First-principles data

compound	space group	system	method	remark	energy of substitution [eV]
zinc-blende mercury selenide	F-43m, cubic	W-on-Hg substitution, 1 in 16	r²SCAN	-	2.28
beryllium zinc sulfide BeZn3S4	P-43m, cubic	Cd-on-Zn substitution, 1 in 12	GGA-PBEsol	-	0.57
Ru2Al3	I4/mmm	Au substituting for Ru, 1 in 18	GGA-PBEsol	-	0.43
Sc2Rh5B2Si	P4/mbm	Ga substituting for B, 1 in 8	N12	doubtful: it includes the strain energy of another functional's geometry	0.99